Computed values

Formula, Symmetry, Case, Theory, Remark, Result
θ-Al2O3, C2/m, "Hf on Al's site next to Mg on Al's site, charge -1, spin 1/2, on the Al site with 6 O at a mean 1.93 Å and the Al site with 6 O at a mean 1.93 Å, about C1 symmetry, nucleus: Al with 6 O at 1.82 to 1.94 Å, 3.04 Å from the atom with the most spin", PBEsol on HSE06 geometries, "the sign means little, as η is near 1", ²⁷Al quadrupolar coupling constant -2.82 MHz
reaction MoCp(CO)2(NO)* → MoCp(CO)(NO)* + CO* on Mo(321) precovered with 10.8 NH per nm², -, 1.67 nm² cell, optB88-vdW//rev-vdW-DF2, the same calculation in rev-vdW-DF2 missed its lab check on clean surfaces' barriers; the surface itself rearranges; an adsorbed state may be short-lived; it may split as it lands; the saddle has no imaginary mode on a rigid slab; an earlier saddle may be higher, reaction barrier measured from the adsorbed reactant 0.27 eV
α-quartz SiO2(0001) with 9.7 F per nm², -, "etch step (*O)2SiF2 + Cl(g) → (*O)SiClF2 + *O• (Cl• breaking the Si-O back bond, from the Si side), 1.44 nm² cell", transition-state theory on rev-vdW-DF2//r2SCAN+rVV10, r2SCAN+rVV10 missed its lab check on barriers; semilocal DFT tends to lower or remove radicals' barriers; without the halogen atom's spin-orbit coupling, "log10(rate/s⁻¹) per free site, from the gas at 1 Torr and 25 °C -13.6; log10(rate/s⁻¹) per free site, from the gas at 1 Torr and 250 °C -5.8; log10(rate/s⁻¹) per free site, from the gas at 1 Torr and 600 °C -1.6"
β-Si3N4(10-10) with 4.5 NH2 and 4.5 NH per nm², -, "band of the wag of NH2 bonded to Hf and Si (mixed with the symmetric N-C stretch of CH3 bonded to N; one mode per cell) at the reacting site after the step N-H* + Hf(NMe2)4 → N-Hf(NMe2)3* + HNMe2, 1.3 nm² cell", r2SCAN+rVV10, not checked against measurements; the product may have lower forms, per-cell infrared absorption intensity for light polarized normal to the surface 79 km/mol
decomposition of adsorbed CH₂NH₂ to adsorbed CH₂ and adsorbed NH₂ on the Pt(111) surface, -, -, r2SCAN+rVV10//rev-vdW-DF2, not checked against measurements, "reaction energy relative to isolated adsorbed species, without coadsorbate interactions 0.47 eV"
hexagonal MoP (molybdenum phosphide), P-6m2, "free-standing 0.65 nm thick (11-20) film, 4 atomic layers, with 5.6 H atoms/nm² adsorbed in an ordered layer on the top face", RPBE on rescaled r2SCAN geometries, functionals differ widely on its moments, density of states at the Fermi energy per conductor atom 0.641 states/(eV atom)
Ir(PF₃) on Si-terminated IrSi(011) (cell axes b < a < c) pre-covered with 16.5 Si/nm², -, 1.57 nm² cell, optB88-vdW//rev-vdW-DF2, "the same calculation in rev-vdW-DF2 missed its lab check on clean surfaces; the surface itself rearranges; the layer rearranges into a higher form than its reference, and a lower one may exist", "ΔE_form (ref. Ir(s), HF(g), PH₃(g), H₂(g)) -4.04 eV; ΔE_ads relative to the clean surface (positive = weaker adsorption) -1.46 eV"
gas-phase reaction AlMeCl2(thf) → AlMeCl2 + THF, -, thf: tetrahydrofuran, a collision-limit estimate on ωB97M-V//PBE0-D3(BJ), not checked against measurements, common logarithm of an upper bound on the high-pressure-limit rate constant in s⁻¹ at 200 °C 4.6; common logarithm of an upper bound on the high-pressure-limit rate constant in s⁻¹ at 300 °C 7.1; common logarithm of an upper bound on the high-pressure-limit rate constant in s⁻¹ at 400 °C 8.9
wurtzite AlN, P63mc, "Hf on Al's site next to S on N's site, charge +1, spin 1/2, about Cs symmetry, nucleus: S with 3 Al at 2.21 Å and 1 Hf at 2.41 Å, part of the defect, 2.41 Å from the atom with the most spin", HSE06, -, ³³S quadrupolar coupling constant CQ 1.99 MHz; η_EFG 0.21; spin density integrated over the atom's Voronoi cell 0.079 electrons; PAW-sphere s spin population of the atom -0.003 electrons; atomic p spin population ρp (PAW sphere) -0.011 electrons; d-orbital spin population in the atom's PAW sphere 0.024 electrons
"hydrogenated amorphous silicon carbide (a-SiC:H, 42 at.% H, Si₄₀C₄₄H₆₀ cell)", -, "reaction Si-Si + HBr → Si-Br + H-Si of one molecule with one Si-Si bond, at one 2.39 Å bond picked for a low transition state, for a low product and as typical, with the attacked Si bonded to 2 C and 2 Si, and the leaving Si to 1 H, 2 C and 1 Si at angles of 98°, 116° and 116° to the bond", r2SCAN on r2SCAN+rVV10 geometries, not checked against measurements; the glass is a bond-switching model, encounter complex energy relative to the infinitely separated molecule and glass 0.74 eV
isolated Pb adatom on Cl-covered Si(111) (Cl bound 1:1 to the top-layer Si atoms), -, -, HSE06+D3(BJ)//r2SCAN+rVV10, the same calculation in r2SCAN+rVV10 missed its lab check on metal adatoms; D3's coefficients switch near this geometry, "adatom adsorption energy, E_ads = E(slab+atom) − E(slab) − E(atom) -1.075 eV"
the reaction Ir(MeCp)(cod)* → Ir(cyclo[CCH2CH2CHCHCH2CH2CH])(MeCp)* + H* on Ir(211) precovered with 7.7 O per nm², -, "1.82 nm² cell, cod: 1,5-cyclooctadiene", rev-vdW-DF2, this method missed its lab check on clean surfaces' barriers; it binds differently on the clean surface, "change in apparent activation energy relative to the clean surface, both measured from the gas phase 3.66 eV"
bare Rh(111), -, "reaction MoOCl4 → MoOCl3* + Cl* (dissociative adsorption), 0.99 nm² cell", r2SCAN+rVV10, r2SCAN+rVV10's magnetism here may be an artefact, ΔZPE_ads before reaction 0.00 eV; change in zero-point energy from the separated reactants to the product 0.00 eV
zinc-blende GaAs, F-43m, "W on Ga's site, charge -1, atom: As with 1 W at 2.43 Å and 3 Ga at 2.46 Å, 2.4 Å from the defect", HSE06 ΔSCF on r2SCAN geometries, such values missed their lab check; one k-point can split like atoms by about 0.3 eV, As 3d XPS chemical shift relative to the defect-free host -0.59 eV
o-hafnia, Pca2₁, "Sr-N pair (Sr_Hf–N_O), charge 0, spin 1/2, on the O site with 3 Hf at a mean 2.10 Å, about C1 symmetry, nucleus: O with 1 N at 1.38 Å and 4 Hf at 2.25 to 2.66 Å, 1.38 Å from the atom with the most spin", DD-PBE0 on HSE06 geometries, the electron may be partly the host's own, ¹⁷O Fermi contact term -13.1 MHz; ¹⁷O anisotropic hfi parameter (A∥ − a)/2 -26.7 MHz; ¹⁷O CQ -11.7 MHz; spin density integrated over the atom's Voronoi cell 0.146 electrons
Pbcn-phase Hf₀.₅Zr₀.₅O₂ supercell with substitutional doping of 6.25 La per 100 cations and 3.12 H per 100 anions, -, "stress-free, one quasi-random Hf15Zr15La2O62H2 cell", r2SCAN+rVV10, -, CN_eff(O) 2.8; average bond length lav of O 2.093 Å; CN_eff(H) 2.8; average bond length lav of H 2.125 Å
intermediate 3 for the HF-mediated scission of the Zr–O bond in Zr(OH)₃–OZr(OH)₃ (model cluster for ZrO₂) in water, -, "6 further explicit waters, etchant at 1 mol/L, a path on which the metal first binds the new group; at this point: with the bond whole and a new group other than water on the metal", B3LYP-D4/C-PCM, -, Zr–O(leaving group) distance 2.452 Å; d(Zr–F) of the new bond 2.053 Å; angle between the newly bound group and the leaving group at the reaction center 81 degrees
Si dangling bond (backed by two N and one O) with added S near the interface of SiO2 on Si3N4, -, 0.7 Å into the amorphous Si3N4 from interface 2, HSE06, one site in one model; one charge is only metastable; a lower structure may be missing; the passivant also bonds to other atoms; a nearby site is lower; a lower state of another sort isn't counted; this method missed its lab check, thermodynamic charge-state transition energy (+1/0) measured from the valence band top of amorphous Si₃N₄ -0.04 eV
product complex of the gas-phase protolysis Ni(CH2CHCH2)Cp + PH3 → Ni(CH2CHCH2)(PH2) + CpH, -, singlet, ωB97X-D3(BJ), -, molar entropy at 298 K and 1 bar referenced to the isolated reactants -154.8 J/(mol K); C–P bond length for the shorter additional bond between the two reactants 2.78 Å; MBO(C–P) for the shorter additional inter-reactant bond 0.19; carbon–phosphorus interatomic distance (longer additional reactant–reactant bond) 2.86 Å; C-P Mayer bond index for the longer of the additional bonds between the reactant fragments 0.14; sum of Hirshfeld atomic charges Σq over the fragment from reactant 1 0.12 e
the reaction CH2C(O)CHCCH* → CH2C(O)CHCC* + H* on Al/Ru-terminated RuAl(110), -, -, harmonic transition-state theory on rev-vdW-DF2, this method missed its lab check on barriers, log10(kf/s⁻¹) at 200 °C 8.7; log10(kf/s⁻¹) at 300 °C 9.5; log10(kf/s⁻¹) at 400 °C 10.0; log10 of the reverse reaction rate per site in s⁻¹ at unit coverages and 300 °C 7.4
bixbyite indium(III) oxide, -, "N atom occupying an O lattice site, charge -1", HSE06, -, smallest eigenvalue of the on-site force-constant matrix of N 13.8 eV/Å²; N self-force constant in the principal direction of intermediate stiffness 14.7 eV/Å²; on-site force constant of N along the stiffest direction 23.2 eV/Å²
"O interstitial (O_i) near the interface, m-HfO₂(001) on a-SiO₂", -, "2.1 Å into the monoclinic HfO2 from interface 1, bonded to 1 O at charge +2, bonded to 1 Hf + 2 Si at charge -2", HSE06, one site in one model; shallow levels aren't counted; includes a wider rearrangement of the stack; the defect moves or rebonds away from this site; its depth differs with its charge, lowest-formation-energy charge state at the VBM of monoclinic HfO₂ 2 e; stable charge state at EF = E_CBM of monoclinic HfO₂ -2 e
amorphous InGaZnO4, -, "reaction Zn-O + CH3OH → Zn-OCH3 + H-O of one molecule with one Zn-O bond, at one 1.95 Å bond picked as typical, with the attacked Zn bonded to 4 O, and the leaving O to 2 Zn and 2 In at angles of 93°, 93° and 127° to the bond", PBE0-D3(BJ) on r2SCAN+rVV10 geometries, a learned potential made the glass, calculated E_LUMO − E_HOMO at Γ for the starting cell without the molecule 3.34 eV
H migration toward the interior of θ-CuAl₂ at its Al-terminated (001) surface, -, "1.4 H atoms/nm², from its most stable site up to 2.15 Å deep to that 2.15 to 5 Å deep", RPBE on rescaled rev-vdW-DF2 geometries, not checked against measurements, overall activation barrier Ea (not ZPE-corrected) 0.25 eV
amorphous oxide with a metal composition of In:Ga:Zn = 2:1:2, -, "O atom (bonded to 2 In and 1 Ga; 3.57 Å from the defect) at interstitial H (charge +1; as a hydroxyl; nearest metals In at 2.5 Å, In at 2.5 Å, In at 2.7 Å, Zn at 3.0 Å and In at 3.3 Å)", r2SCAN, "not checked against measurements; a learned potential made the glass; without the cell's charged background, about 0.2 eV higher per unit of positive charge; with the core hole its sign may differ", "initial-state oxygen 1s core-electron binding energy minus its mean value in the film without defects 0.09 eV; O 1s BE shift (initial state only, same atom, defective minus pristine) 0.10 eV"
antipolar orthorhombic (Pbca) HfO₂ co-doped with 6.25 cat.% Mg and 12.5 cat.% Ta, -, "stress-free, one quasi-random Hf26Ta4Mg2O64 cell", HSE06 on r2SCAN+rVV10 geometries, not checked against measurements, "top of the occupied states relative to that of the polar Pca2_1 phase, anion-aligned 0.11 eV; anion-aligned conduction band edge, with the polar Pca21 phase's conduction band edge as zero -0.16 eV"
a single Bi adatom on Al(110), -, -, RPBE, the same calculation in r2SCAN+rVV10 missed its lab check on metal adatoms, "adatom adsorption energy, E_ads = E(slab+atom) − E(slab) − E(atom) -2.931 eV"
F-43m CdTe containing 4.5×10²⁰ cm⁻³ of Br_Te defects (3.12% of Te sites), -, "periodic array of neutral dopants, at the undoped r2SCAN+rVV10 lattice", r2SCAN, the same calculation in HSE06 missed its lab check, change in the electron optical mass on including SOC (rigid bands of the undoped host filled with as many electrons) 0.0 %
reaction 5 Ni(Me-amd)2(g) + 7/2 Al(CH3)3(g) → Ni5Al3(s) + 1/2 Al(Me-amd)(CH3)2(g) + 19/2 CH3CHNCH3(g) + 19/2 HCN(g) + 19/2 CH4(g), -, "Me-amd: N,N'-dimethylacetamidinate", RPBE//rev-vdW-DF2, "this method missed its lab check, putting depositions too far uphill", "electronic energy of reaction -2.81 eV; free energy change of the reaction at 200 °C, 1 bar of each gas -17.67 eV; free energy change of the reaction at 300 °C, 1 bar of each gas -20.46 eV; free energy change of the reaction at 400 °C, 1 bar of each gas -23.21 eV"
As_Al substitutional defect near the Al₂O₃/In₀.₅Ga₀.₅As(001) interface (cation-terminated In₀.₅Ga₀.₅As face), -, "3.2 Å into the amorphous Al2O3 from interface 1, the upper cation-terminated (001) face of In0.5Ga0.5As against Al2O3, at a site bonded to 4 O", HSE06, one site in one model, "total spin moment in charge state +2 0.00 Bohr magnetons; distance from the As atom to its nearest bonded neighbor, O, in the +2 charge state 1.713 Å; IAO partial charge on As (charge state +2) 2.04 e"
"near-interface Ga dangling bond backed by three As, HfO₂ on GaAs(110)", -, "1.0 Å into the GaAs from interface 1, the upper (110) face of GaAs against HfO2, total charge +1, reaction: Ga-H → bare Ga + H in a nearby bond", HISS, one path at one site in one model; the bonds that change differ from those named; not checked against measurements, reverse barrier 0.28 eV
tetragonal TiTaN₂, I4₁/amd, "In atom occupying a N lattice site, an ordered alloy", r2SCAN, -, In Bader charge -0.65 e; local magnetic moment on In 0 Bohr magnetons; trace of the relaxation volume tensor 21.4 Å³; d_min(In-Ti) 2.37 Å; d_min(In-Ta) 2.50 Å; d_min(In-N) 2.74 Å